Calculated properties

[DFT-PBE] hafnium zirconium tungsten nitride HfZr2W3N6 (P3, No. 143) (remark: doubtful: it includes the strain energy of another functional's geometry): energy relative to the composition-weighted average of ZrWN2 and HfWN2 in their P3 forms = 2.933 meV per atom